crystal & space group & case & theory & remark & result \\
\hline
P63/mmc Ru(10-10) on R-3m NaYS2(10-14), fit 2 & - & - & r2SCAN+rVV10 with HSE06 band edges & this method failed a lab check: a barrier's change between two metals on one substrate & n-SBH 0.550 eV; p-SBH 2.63 eV \\
Pnma Ni2Ge(001) on Ama2 Sr2GeSe4(010) & - & - & r2SCAN+rVV10 & - & shortest interfacial contact distance 2.22 angstrom; interface dipole potential 1.56 eV \\
In0.4375Ga0.5625As0.875P0.125/GaAs heterojunction, coherently strained to (001)-oriented GaAs & - & - & HSE06 + spin-orbit coupling & - & conduction band offset of GaAs with respect to In0.4375Ga0.5625As0.875P0.125 0.277 eV; valence band offset of In0.4375Ga0.5625As0.875P0.125 with respect to GaAs 0.106 eV; calculated energy gap of In0.4375Ga0.5625As0.875P0.125 0.922 eV; calculated energy gap of GaAs 1.30 eV \\
R-3m RbHoO2(0001) on P-3m1 MgCl2(0001) & - & - & r2SCAN+rVV10 & - & W_sep 0.146 J/m2; shortest interfacial contact distance 3.61 angstrom; interface dipole potential -0.172 eV \\
film of trigonal Co2AlSi2(01-11) on tetragonal InGaSb2(100) [zincblende (110)] & - & - & r2SCAN+rVV10 & - & shortest interfacial contact distance 2.24 angstrom; interface dipole potential 0.0802 eV \\
Fm-3m YSe(100) on F-43m GaSb(110), fit 2 & - & - & r2SCAN+rVV10 & - & shortest interfacial contact distance 2.90 angstrom; interface dipole potential -1.80 eV \\
cubic Ac(111)/tetragonal Ca4Bi2O(001) Schottky contact & - & - & r2SCAN+rVV10 with HSE06 band edges & this method failed a lab check: a barrier's change between two metals on one substrate & n-SBH -0.0644 eV; p-SBH 0.987 eV \\
OsOCl2 in bilayer form & - & - & r2SCAN+rVV10 & - & work of separation W_sep 0.280 J/m2; tangential interface stiffness (Kt) 36.7 GPa/nm; van der Waals gap (nucleus to nucleus) 2.38 angstrom \\
film of rhombohedral Ni3Se2(10-11) on SiC(110) (F-43m) & - & - & r2SCAN+rVV10 & - & shortest interfacial contact distance 1.95 angstrom; interface dipole potential -0.300 eV \\
film of rhombohedral MgTiO3(10-14) on cubic BaSnO3(110) & - & - & r2SCAN+rVV10 & - & W_sep 1.77 J/m2; shortest interfacial contact distance 1.87 angstrom; interface dipole potential 0.741 eV \\
Fm-3m LaN(100) on R-3m NaN3(01-12) & - & - & r2SCAN+rVV10 & - & W_sep 0.367 J/m2; shortest interfacial contact distance 2.86 angstrom; interface dipole potential 0.527 eV \\
rhombohedral CaSnO3(10-14)/cubic ScPdSb(110) stack & - & - & r2SCAN+rVV10 with HSE06 band edges & - & valence band offset of CaSnO3 with respect to ScPdSb -4.29 eV; conduction band offset of CaSnO3 with respect to ScPdSb 0.115 eV \\
La2ZnBi4 & #115 & partner: MgO(001), face: (0 0 1) & a learned potential, on a structure that it relaxed and DFT didn't & - & MLIP work of adhesion to MgO(001) (MLIP-relaxed structure, no DFT relaxation) 0.38 J/m2 \\
film of orthorhombic SrHfO3(001) on cubic K2Te(110) & - & - & r2SCAN+rVV10 & - & W_sep 0.784 J/m2; shortest interfacial contact distance 2.75 angstrom; interface dipole potential 0.481 eV \\
tetragonal NbP(001)/tetragonal BiOF(001) Schottky contact & - & - & r2SCAN+rVV10 with HSE06 band edges & this method failed a lab check: a barrier's change between two metals on one substrate & n-SBH 1.80 eV; p-SBH 2.40 eV \\
cubic GaSb(100)/orthorhombic LaAsTe(101) stack & - & - & r2SCAN+rVV10 with HSE06 band edges & - & valence band offset of GaSb with respect to LaAsTe 0.657 eV; conduction band offset of GaSb with respect to LaAsTe 0.816 eV \\
Co3Sr on top of a-ZrO2 & - & - & r2SCAN with HSE06 band edges & a learned potential made the glass; doubtful & p-SBH 4.34 eV \\
film of cubic NiMnSb(111) on hexagonal Sc2O2S(0001) & - & - & r2SCAN+rVV10 & - & shortest interfacial contact distance 2.07 angstrom; interface dipole potential 0.246 eV \\
amorphous La0.8Si0.2O1.37N0.15 on GaN & - & - & r2SCAN with hybrid band edges & a learned potential made the glass & valence band offset (hole barrier) -0.438 eV \\
Al0.25Ga0.75N/Al0.125Ga0.875N on Al0.25Ga0.75N(10−10) & - & - & HSE06 + spin-orbit coupling & this method failed a lab check: barrier for holes & valence band offset of Al0.25Ga0.75N with respect to Al0.125Ga0.875N -0.107 eV \\
Na/InAs(001) Schottky junction & - & - & r2SCAN meta-GGA & - & interfacial energy -0.736 J/m2 \\
rhombohedral NaNO3(0001)/cubic Si(111) stack & - & - & r2SCAN+rVV10 with HSE06 band edges & - & valence band offset of NaNO3 with respect to Si -3.24 eV; conduction band offset of NaNO3 with respect to Si 0.774 eV \\
film of cubic Ir(111) on trigonal HfTe2(0001) & - & - & r2SCAN+rVV10 & - & W_sep 1.10 J/m2; shortest interfacial contact distance 2.66 angstrom; work function of Ir minus that of HfTe2 0.792 eV \\
RhTi on amorphous ZrO2 & - & - & r2SCAN with HSE06 band edges & a learned potential made the glass; doubtful & p-SBH 3.89 eV \\